Simulation summary

crystal	symmetry	case	observed	theory	result
orthorhombic ordered Sc0.6In0.4N	Immm	at 5 gigapascals	-	PBEsol	calculated smallest direct gap 1.015 eV
LiAuTaCl6	R3	-3% uniaxial strain along [1-100]	-	rev-vdW-DF2	energy relative to the unstrained cell 1.713 meV/atom; uniaxial stress, positive in tension -0.732 GPa
orthorhombic Mg3RuC4	Immm	-	-	PBEsol	lowest optical phonon at the zone centre (negative if imaginary) -101.8 cm⁻¹
trigonal ordered In0.5Sc0.5N	P3m1	uniaxial strain ∥ [1-100]: -1%	-	rev-vdW-DF2	calculated band gap 1.32 eV
Ba2AgSi3	Fddd	-2.4% uniaxial strain along [001]	-	PBE	longest distance from Ba to its first shell of neighbours 3.574 Å; mean transverse strain 0.435 %
ScTaO4	Pc	at 6 GPa	-	PBEsol	calculated smallest direct gap 3.280 eV
Fe2PtNi	Pmmm	on the lattice of Fe2PtPd	-	LDA	calculated band gap 0.00 eV
rutile GeO2	-	-1% equibiaxial strain in (001)	unstrained GeO2 (rutile, P42/mnm): band gap 4.6 eV	GW (G0W0@PBE)	calculated band gap 3.77 eV